[transition-state theory on optB88-vdW//r²SCAN+rVV10] bare Ru(0001), reaction [C4H9S]* + RuCp2 → C5H5* + [C4H9S]Ru(C5H5) (RuCp2 = bis(cyclopentadienyl)ruthenium) at a full inhibitor layer of butanethiol (bound by BuSH → C4H9S* + ½ H2; 5.7 per nm²), 1.57 nm² cell, gas at 10 Pa (remark: not checked against measurements; a higher saddle may lie on the way; an inhibitor lifts off the surface, over an unknown barrier; from a constrained structure, not a true saddle; includes a rearrangement of the surface; the top may be a constrained point on the way into the layer; with estimated vibrations): k_B T² d ln k/dT for the reaction from the adsorbed state at 250 °C = 4.27 eV, lg(k/s⁻¹) for the reaction starting from the adsorbed state, 250 °C = -29.0, log10 of the reactive uptake coefficient at 250 °C = -39.1
[transition-state theory on ωB97M-V//r²SCAN+rVV10] methyl-terminated amorphous SiO2 with residual OH (2.8 Si-CH3 and 1.4 OH per nm²), a model of SiOCH, reaction O-H* + Ta(NMe2)5 → O-Ta(NMe2)4* + HNMe2 (Ta(NMe2)5 = pentakis(dimethylamido)tantalum) at a full inhibitor layer of bis(dimethylamino)dimethylsilane (bound by SiMe2(NMe2)2 + H* → SiC4H12N* + C2H7N; 0.7 per nm²), 1.45 nm² supercell, gas pressure 10 Pa (remark: not checked against measurements; from a constrained structure, not a true saddle; one patch of a glass that a learned potential made; the slab may have a lower form; with estimated vibrations): k_B T² d ln k/dT for the reaction from the adsorbed state at 250 °C = 1.02 eV, lg(k/s⁻¹) for the reaction starting from the adsorbed state, 250 °C = 4.1, log10 of the reverse rate constant in s⁻¹ at 250 °C = 1.5, log10 of the reactive uptake coefficient at 250 °C = -8.5
[transition-state theory on r²SCAN+rVV10] amorphous Si3N4 with 4.3 NH2 and 4.3 NH per 100 Å² of surface, reaction [C6H4S]H* + RuO4 → [C6H4S]ORuO2(OH)* at a full inhibitor layer of benzenethiol (bound by PhSH + NH2* → C6H5S* + NH3; 3.4 per nm²), less one molecule per cell,, 1.16 nm² supercell, gas pressure 10 Pa (remark: not checked against measurements; from a constrained structure, not a true saddle; its edge-sharing tetrahedra may be unusually reactive; one patch of a glass that a learned potential made; the slab has a lower form; the true top may be higher; with estimated vibrations): k_B T² d ln k/dT for the reaction from the adsorbed state at 250 °C = 0.85 eV, log10 of the frequency factor for reaction of the adsorbed molecule in s⁻¹ at 250 °C = 11.4, lg(k/s⁻¹) for the reaction starting from the adsorbed state, 250 °C = 3.2, log10 of the reverse rate constant in s⁻¹ at 250 °C = -4.7, log10 of the reactive uptake coefficient at 250 °C = -7.7
[transition-state theory on optB88-vdW//r²SCAN+rVV10] clean W(110) surface, reaction acetone → C3H5O* + H* (by C-H scission), 1.13 nm² supercell, gas pressure 10 Pa (remark: r2SCAN+rVV10 missed its lab check on sticking probabilities; the adsorbed molecule has a nearly broken bond): k_B T² d ln k/dT for the reaction from the adsorbed state at 250 °C = 0.48 eV, lg(k/s⁻¹) for the reaction starting from the adsorbed state, 250 °C = 8.6
[transition-state theory on r²SCAN+rVV10] clean Cu(111) surface, reaction RuO4 → RuO3* + O* at a full inhibitor layer of trichloro(propyl)silane (bound by Si(nPr)Cl3 → SiC3H7Cl2* + Cl*; 2.0 per nm²), 1.48 nm² supercell, gas pressure 10 Pa (remark: not checked against measurements; from a constrained structure, not a true saddle; the inhibitors move aside, over an unknown barrier; the rate leaves out the wait in a deeper state, so may be far too fast; the top may be a constrained point on the way into the layer; with estimated vibrations): k_B T² d ln k/dT for the reaction from the adsorbed state at 250 °C = 0.30 eV, log10 of the frequency factor for reaction of the adsorbed molecule in s⁻¹ at 250 °C = 12.1, lg(k/s⁻¹) for the reaction starting from the adsorbed state, 250 °C = 9.2, log10 of the reverse rate constant in s⁻¹ at 250 °C = -23.1, log10 of the reactive uptake coefficient at 250 °C = -0.8
[transition-state theory on r²SCAN+rVV10] TiN (100), bare, reaction [C2H3O2]* + Ru(EtCp)(dmpd) → dmpd* + [C2H3O2]Ru(EtCp)* (Ru(EtCp)(dmpd) = (2,4-dimethylpentadienyl)(ethylcyclopentadienyl)ruthenium) at a full inhibitor layer of acetic acid (bound by AcOH → C2H3O2* + ½ H2; 5.6 per nm²), 1.78 nm² supercell, gas pressure 10 Pa (remark: not checked against measurements; from a constrained structure, not a true saddle; its electronic state is in doubt; with estimated vibrations): k_B T² d ln k/dT for the reaction from the adsorbed state at 250 °C = 5.60 eV, log10 of the frequency factor for reaction of the adsorbed molecule in s⁻¹ at 250 °C = 13.6, lg(k/s⁻¹) for the reaction starting from the adsorbed state, 250 °C = -40.4
[transition-state theory on r²SCAN+rVV10] amorphous HfO2 with 6.7 OH/nm², reaction butanal → C4H7O* + H* (as an enolate), 1.19 nm² supercell, gas pressure 10 Pa (remark: this method missed its lab check on sticking probabilities; one patch of a glass that a learned potential made): k_B T² d ln k/dT for the reaction from the adsorbed state at 250 °C = 0.75 eV, log10 of the frequency factor for reaction of the adsorbed molecule in s⁻¹ at 250 °C = 12.6, lg(k/s⁻¹) for the reaction starting from the adsorbed state, 250 °C = 5.4, log10 of the reverse rate constant in s⁻¹ at 250 °C = 7.2, log10 of the site-normalised forward rate (s⁻¹) at 250 °C, reverse step neglected = 2.7
[transition-state theory on HSE06-D3(BJ)//r²SCAN+rVV10] amorphous Al2O3 with 7.2 OH/nm², reaction [C6H13S]* + Mo(CO)6 → [C6H13S]Mo(CO)5* + CO at a full inhibitor layer of hexanethiol (bound by HexSH + OH* → C6H13S* + H2O; 4.5 per nm²), less one molecule per cell,, 1.11 nm² supercell, gas pressure 10 Pa (remark: not checked against measurements; one patch of a glass that a learned potential made; the slab has a lower form; with estimated vibrations): k_B T² d ln k/dT for the reaction from the adsorbed state at 250 °C = 2.50 eV, lg(k/s⁻¹) for the reaction starting from the adsorbed state, 250 °C = -11.9, log10 of the reverse rate constant in s⁻¹ at 250 °C = 2.6, log10 of the reactive uptake coefficient at 250 °C = -23.8